Calculated properties

r2SCAN meta-GGA gives CaScH₅ (space group C2/c) a volume of 10.0 Å^3/atom. r2SCAN meta-GGA gives Ag₂B₄O₇ (space group P1̄) a volume of 10.5 Å^3/atom. r2SCAN meta-GGA gives HfTa₂Ga₂ (space group P4/mbm) a volume of 17.2 Å^3/atom. r2SCAN meta-GGA predicts that Fe₂MoAl (space group Fm3̄m) has a volume of 13.0 Å^3/atom. r2SCAN meta-GGA predicts that TaCoGa (space group P6̄2m) has a volume of 14.0 Å^3/atom. r2SCAN meta-GGA gives Ti4FeZn3 (space group P4/mmm) a volume of 14.9 Å^3/atom. r2SCAN+rVV10 predicts that C8H12I2N4Se2 (space group P-1) has a volume of 13.2 Å^3/atom. r2SCAN meta-GGA gives Pt₄Cu₇ (space group P1) a volume of 13.0 Å^3/atom. r2SCAN meta-GGA gives Zr₃Co₂Zn₃ (space group P6̄2m) a volume of 16.6 Å^3/atom. r2SCAN meta-GGA predicts that Ru₂PdPt₈ (space group C2/m) has a volume of 14.9 Å^3/atom. r2SCAN meta-GGA gives MgHfCuAu (space group F-43m) a volume of 17.1 Å^3/atom. r2SCAN meta-GGA predicts that CaZn₆Ga₆ (space group Immm) has a volume of 16.8 Å^3/atom. r2SCAN meta-GGA gives CaCu₆Al₆ (space group Immm) a volume of 14.3 Å^3/atom. r2SCAN meta-GGA gives Mn₂Pt₄Cu₃ (space group C2/m) a volume of 13.9 Å^3/atom. r2SCAN meta-GGA predicts that LiScNiSi (space group F-43m) has a volume of 13.1 Å^3/atom. r2SCAN meta-GGA gives LaPt2Zn3 (space group C2/m) a volume of 18.9 Å^3/atom. r2SCAN meta-GGA predicts that NbPd (space group P4/mmm) has a volume of 16.1 Å^3/atom. r2SCAN+U gives CuFeAsO6 (space group C2/c) a volume of 9.8 Å^3/atom. r2SCAN+rVV10 predicts that ordered Cs₀.₅Rb₀.₅TlBr₂ (space group P2/m) has a volume of 39.7 Å^3/atom. r2SCAN meta-GGA predicts that HfZrAuC (space group R3m) has a volume of 16.7 Å^3/atom. r2SCAN+U predicts that RbK₂VF₆ (space group P2₁/c) has a volume of 17.4 Å^3/atom. r2SCAN meta-GGA predicts that AgGa2 (space group P4/mmm) has a volume of 17.9 Å^3/atom. r2SCAN+rVV10 gives K₆GaBi₃ (space group P2₁/m) a volume of 37.9 Å^3/atom. r2SCAN meta-GGA predicts that CaPd₂Ga₃ (space group P6/mmm) has a volume of 17.7 Å^3/atom. r2SCAN meta-GGA predicts that LaPtAu (space group Pmma) has a volume of 22.8 Å^3/atom. r2SCAN meta-GGA gives LaTiSn3 (space group P63/mmc) a volume of 25.6 Å^3/atom. r2SCAN meta-GGA predicts that La2NiIr (space group P21/m) has a volume of 23.4 Å^3/atom. r2SCAN meta-GGA predicts that Ba₂Cu(AsO₄)₂ (space group P1̄) has a volume of 15.3 Å^3/atom. r2SCAN meta-GGA predicts that HoCdRhO₄ (space group Imma) has a volume of 13.4 Å^3/atom. r2SCAN meta-GGA predicts that La₅Pd₂Ge₂ (space group Cmce) has a volume of 27.8 Å^3/atom. r2SCAN meta-GGA gives Mg₁₄ZnIn (space group P4/mmm) a volume of 21.9 Å^3/atom. r2SCAN meta-GGA gives LaYAl6 (space group R3m) a volume of 20.8 Å^3/atom.